Simulation summary

MACE-MPA-0+D3(BJ) (machine-learned potential) predicts that MoWS3Se (P3m1, No. 156) ((0001)-plane biaxial strain: +2%) has a strain energy per atom of 12.75 meV/atom and an avg. in-plane stress (+ = tension) of 5.313 GPa. GGA-PBE predicts that Sc4In2AlN7 (R3m) (+1.5% uniaxial strain along [0001], other dimensions held) has a strain energy per atom of 2.975 meV/atom and a uniaxial stress (+ tensile, − compressive) of 5.770 GPa. GGA-PBEsol predicts that ZrMoN2 (C2/m) (+1.6% biaxial strain in the (001) plane) has a strain energy per atom of 6.606 meV/atom and an avg. in-plane stress (+ = tension) of 6.371 GPa. EAM (force field) predicts that ordered W0.875Mo0.125 (P-4m2, No. 115) (uniaxial [001] strain of -1.6%) has a strain energy per atom of 5.986 meV/atom and a uniaxial stress (+ tensile, − compressive) of -7.256 GPa. SevenNet-0 (machine-learned potential) gives GeSi2N4 (P21/m) (+1% uniaxial strain along [001]) a strain energy per atom of 0.942 meV/atom and a uniaxial stress (+ tensile, − compressive) of 2.696 GPa. rev-vdW-DF2 gives WMo3O12 (Pm) (+1.5% biaxial strain in the (001) plane, other dimensions held) a strain energy per atom of 4.384 meV/atom and an avg. in-plane stress (+ = tension) of 3.950 GPa. SevenNet-l3i5 (machine-learned potential) predicts that Zn3TeO6 (R3) (-3.6% biaxial strain in the (0001) plane, other dimensions held) has a strain energy per atom of 37.33 meV/atom and an avg. in-plane stress (+ = tension) of -16.00 GPa. GFN1-xTB (tight binding) gives Ge5C3 (P-43m, No. 215) (uniaxial [001] strain of -2%) a strain energy per atom of 2.620 meV/atom and a uniaxial stress (+ tensile, − compressive) of -2.734 GPa. GGA-PBEsol predicts that PtCrO2 (C2/m, No. 12) ((010)-plane biaxial strain: -1%) has a strain energy per atom of 3.358 meV/atom and an avg. in-plane stress (+ = tension) of -4.932 GPa. GGA-PBE gives Ti2Si2N4SO (Cm) (-1% biaxial strain in the (001) plane) a strain energy per atom of 2.739 meV/atom and an avg. in-plane stress (+ = tension) of -3.083 GPa. GGA-PBEsol predicts that K2GeF6 (P-3m1, No. 164) (uniaxial [0001] strain of +1.5%) has a strain energy per atom of 0.074 meV/atom and a uniaxial stress (+ tensile, − compressive) of 0.587 GPa. EAM (force field) gives Co12W2TaTi (Amm2, No. 38) ((001)-plane biaxial strain: +0.75%) a strain energy per atom of 1.351 meV/atom and an avg. in-plane stress (+ = tension) of 2.312 GPa. rigid-ion Morse (force field) gives NiO (P42/mmc) (+2% uniaxial strain along [100], other dimensions held) a strain energy per atom of 3.877 meV/atom and a uniaxial stress (+ tensile, − compressive) of 5.154 GPa. GGA-PBEsol predicts that CdSiN2 (R3m, No. 160) ((0001)-plane biaxial strain: +0.5%) has a strain energy per atom of 0.452 meV/atom and an avg. in-plane stress (+ = tension) of 1.318 GPa. PET-OMat-S (machine-learned potential) gives Ga6ZnSiN8 (P-42m, No. 111) (+3.6% [110]/[001] shear strain) a strain energy per atom of 6.691 meV/atom and a shearing stress of 5.181 GPa. rev-vdW-DF2 gives cubic RuO4 ((111)-plane biaxial strain: -1.2%) a strain energy per atom of 0.737 meV/atom and an avg. in-plane stress (+ = tension) of -0.326 GPa. GGA-PBEsol predicts that SnZrBa2O6 (P4/mmm, No. 123) ((100) plane strained biaxially by +3%, remaining dimensions unchanged) has a strain energy per atom of 27.37 meV/atom and an avg. in-plane stress (+ = tension) of 9.655 GPa. EAM (force field) predicts that B2 AgMg (Pm-3m, No. 221) ((111) plane strained biaxially by +1.5%, remaining dimensions unchanged) has a strain energy per atom of 4.828 meV/atom and an avg. in-plane stress (+ = tension) of 2.513 GPa. MACE-MPA-0 (machine-learned potential) predicts that NbTiO4 (Cmmm, No. 65) (+2.25% [001]/[010] shear strain) has a strain energy per atom of 1.515 meV/atom and a shearing stress of 1.874 GPa. PBEsol+D3(BJ)-ATM predicts that cubic AlSb ((001)-plane biaxial strain: -0.8%) has a strain energy per atom of 0.947 meV/atom and an avg. in-plane stress (+ = tension) of -0.674 GPa. PET-MAD-S 1.6 (machine-learned potential) predicts that WNbO4 (Cmmm, No. 65) ((001)-plane biaxial strain: +2.4%) has a strain energy per atom of 22.63 meV/atom and an avg. in-plane stress (+ = tension) of 12.88 GPa. SevenNet-l3i5 (machine-learned potential) gives CuSrBaO3 (Imm2, No. 44) ((001)-plane biaxial strain: -0.75%) a strain energy per atom of 0.877 meV/atom and an avg. in-plane stress (+ = tension) of -1.163 GPa. PET-OMAD-S (machine-learned potential) gives CdHgSTe (P3m1, No. 156) (uniaxial [11-20] strain of +1.5%) a strain energy per atom of 0.686 meV/atom and a uniaxial stress (+ tensile, − compressive) of 0.518 GPa. SevenNet-0 (machine-learned potential) gives ordered Sc0.875Al0.125N (C2/m, No. 12) (uniaxial [100] strain of -2.4%) a strain energy per atom of 5.287 meV/atom and a uniaxial stress (+ tensile, − compressive) of -6.590 GPa.